Computed values

At the r²SCAN+rVV10 level, the reaction O-H* + O-ZnMe* → (O)2Zn* + CH4 (later ligand exchange; following O-H* + ZnMe2 → O-ZnMe* + CH4; the grafted Zn is bonded to one O of the surface) on non-crystalline SiO2 with 4.1 surface OH per nm² (1.45 nm² surface cell) (remark: not checked against measurements; may be largely strain; one patch of a glass that a learned potential made) shows an E_rxn to fully separated products of 0.11 eV, a reaction energy to the adsorbed products, before desorption of -0.08 eV and an E_des (product) of 0.19 eV.
At the optB88-vdW//rev-vdW-DF2 level, the loss of one H atom from adsorbed CH3N(CH2)CH3 to the Al/Rh-terminated RhAl(110) surface, leaving CH3N(CH2)CH2* and H* (remark: not checked against measurements) shows a ΔEr (each adsorbed species calculated separately) of 0.06 eV.
At the r²SCAN+rVV10//rev-vdW-DF2 level, the Zn(C2H5)2* fragmentation step giving Zn(C2H5)* + C2H5* on an Mo(110) slab (remark: this method puts whole depositions too far uphill) shows a ΔEr (each adsorbed species calculated separately) of -0.85 eV.
At the rev-vdW-DF2 level, the reaction Ti(CH3)2Cp2* → Ti(CH3)Cp2* + CH3* on Si-terminated C54-TiSi2(111) (remark: this method puts whole depositions too far uphill) shows a ΔEr (each adsorbed species calculated separately) of -0.83 eV.
At the ωB97M-V//r²SCAN+rVV10 level, the reaction butanal → C4H7O* + H* (as an enolate) on amorphous WO3 with an OH density of 4.1 nm⁻², as a model of native W oxide (1.46 nm² supercell) (remark: not checked against measurements; one patch of a glass that a learned potential made) shows an energy of the adsorbed products relative to the separated reactants of -0.04 eV.
At the RPBE//rev-vdW-DF2 level, the reaction RhO(EtCp)* → Rh(EtCp)* + O* on Rh(111) (remark: this method puts whole depositions too far uphill) shows a ΔEr (each adsorbed species calculated separately) of -0.34 eV.
At the optB88-vdW//r²SCAN+rVV10 level, the reaction Hf(OiPr)4 → C12H27HfO4* + H* (by C-H scission; Hf(OiPr)4 = tetraisopropoxohafnium) at a full inhibitor layer of aniline (bound by aniline → C6H6N* + ½ H2; 1.9 per nm²) on bare ruthenium(0001) (1.57 nm² supercell) (remark: not checked against measurements) shows an energy of the adsorbed products relative to the separated reactants of -1.46 eV.
At the r²SCAN+rVV10 level, the reaction Si-CH3 + NH3 → Si-NH2 + CH4 of one molecule with one Si-CH3 bond in a-SiC:H with 42 at.% H (modeled as Si40C44H60) (single typical site, bond length 1.89 Å, first shell of target Si: 4 C, of leaving C: 3 H and 1 Si, angles to the bond at C: 104°, 109°, 122°) (remark: this method missed its lab check on reaction energies; the glass is a bond-switching model) shows an E_products − E_reactants (free molecule and empty glass as reactants, byproduct removed to the gas phase) of -0.76 eV.
At the r²SCAN+rVV10 level, the reaction SnH3* → SnH* + H2(g) (elimination from an adsorbed fragment; the group's H leaves with one of its own H atoms) at the two atoms of one dimer (Ge-SnH3 and Ge-H) on otherwise H-passivated Ge(001)-2×1 surface (2.56 nm² surface cell) (remark: not checked against measurements; the surface rearranged as it relaxed) shows an E_rxn to fully separated products of 0.55 eV, a reaction energy to the adsorbed products, before desorption of 0.50 eV and an E_des (product) of 0.06 eV.
At the rev-vdW-DF2 level, the reaction CH3O* → HCHO* + H* on Si-terminated TaSi2(10-12) (remark: not checked against measurements; the surface itself rearranges) shows a ΔEr (each adsorbed species calculated separately) of 0.21 eV.
According to rev-vdW-DF2//r²SCAN+rVV10, the reaction Ge (adatom) + Al (top layer) → Ge (top layer) + Al (adatom) (an adatom's exchange into the top layer) on clean AlN(10-10) surface (1.23 nm² surface cell) (remark: not checked against measurements) has an E_rxn of 1.16 eV.
At the r²SCAN+rVV10//rev-vdW-DF2 level, Mo(NH2)I2* → MoI2* + NH2* on the Mo/N-terminated β-Mo2N(001) surface (remark: this method puts whole depositions too far uphill; the program warned about an electronic state) shows a ΔEr (each adsorbed species calculated separately) of 0.41 eV.
According to RPBE//rev-vdW-DF2, the reaction Ti(N(CH3)2)2(C2H4)Cl* → Ti(N(CH3)2)2Cl* + C2H4* on Al-terminated Al3Ti(110) (remark: this method puts whole depositions too far uphill) has a ΔEr (each adsorbed species calculated separately) of -0.33 eV.
According to RPBE//rev-vdW-DF2, the elementary step CH3CCH* → CH3CC* + H* on the N-terminated (10-11) surface of ε-phase TaN (remark: not checked against measurements) has a ΔEr (each adsorbed species calculated separately) of 0.01 eV.
According to rev-vdW-DF2, the splitting of the adsorbed acetylacetonate complex IrO(acac) into surface-bound Ir(acac) and O species on Ir(111) (acac: acetylacetonate) (remark: this method puts whole depositions too far uphill) has a ΔEr (each adsorbed species calculated separately) of -0.09 eV.
According to optB88-vdW//rev-vdW-DF2, the splitting of CH2NH2* into CH2* and NH2* on the NbSi2(10-12) surface with silicon as the outermost layer (remark: not checked against measurements) has a ΔEr (each adsorbed species calculated separately) of -0.93 eV.
According to r²SCAN+rVV10//rev-vdW-DF2, the reaction Ni(CH3CH(CH2)NC(CH3)NCH(CH3)CH3)(iPr-amd)* → Ni(iPr-amd)* + CH3CH(CH2)NC(CH3)NCH(CH3)CH3* on Al/Ni-terminated NiAl(110) (iPr-amd: N,N'-diisopropylacetamidinate) (remark: this method puts whole depositions too far uphill) has a ΔEr (each adsorbed species calculated separately) of -0.15 eV.
According to optB88-vdW//rev-vdW-DF2, SiHCH2CHCH2* -> SiCH2CHCH2* + H* on PtSi(011) with Si termination, in the b < a < c setting (remark: not checked against measurements) has a ΔEr (each adsorbed species calculated separately) of -0.17 eV.
At the optB88-vdW//rev-vdW-DF2 level, dissociation of adsorbed SiHCl into SiCl* and H* on Si-terminated CoSi2(111) (remark: not checked against measurements) shows a ΔEr (each adsorbed species calculated separately) of 0.04 eV.
According to rev-vdW-DF2//r²SCAN+rVV10, the reaction Ga (adatom) + Al (top layer) → Ga (top layer) + Al (adatom) (an adatom's exchange into the top layer) on clean AlAs(110) (1.36 nm² cell) (remark: not checked against measurements) has an E_rxn of 0.69 eV.
According to rev-vdW-DF2//r²SCAN+rVV10, the reaction Hf(NMe2)4 → C8H23HfN4* + H* (by C-H scission; Hf(NMe2)4 = tetrakis(dimethylamido)hafnium) at a full inhibitor layer of diethyl sulfide (bound by Et2S → C2H5S* + C2H5*; 2.7 per nm²), less one molecule per cell, on bare tungsten(110) (1.48 nm² supercell) (remark: not checked against measurements; the inhibitors move aside, over an unknown barrier) has an energy of the adsorbed products relative to the separated reactants of -0.95 eV.
According to ωB97M-V//r²SCAN+rVV10, the etch step *NH2 + *NH → *N + NH3(g) (NH3 forming from NH2 and a neighbouring NH; once the site has reacted with 3 HF) on clean AlN(10-10) slab (0.93 nm² surface cell) (remark: not checked against measurements; the initial surface may have a lower form) has an energy of reaction with the products at infinite separation of 4.92 eV and a reaction energy to the adsorbed products, before desorption of 2.81 eV.
At the r²SCAN+rVV10//rev-vdW-DF2 level, the reaction EtCpH* → (EtCp)* + H* on Al/Co-terminated CoAl(110) (EtCpH: 1-ethylcyclopentadiene) (remark: not checked against measurements; the slab's lower magnetic state isn't used) shows a ΔEr (each adsorbed species calculated separately) of -0.15 eV.
At the rev-vdW-DF2//r²SCAN+rVV10 level, the reaction O-H* + MoCl5 → O-MoCl4* + HCl at a full inhibitor layer of bis(dimethylamino)dimethylsilane (bound by SiMe2(NMe2)2 + H* → SiC4H12N* + C2H7N; 3.1 per nm²), less one molecule per cell, on non-crystalline Ta2O5 with 4.7 surface OH groups per square nanometer (1.27 nm² supercell) (remark: not checked against measurements; one patch of a glass that a learned potential made; other bonds change too; the slab has a lower form) shows an energy of the separated products relative to the separated reactants of -0.74 eV.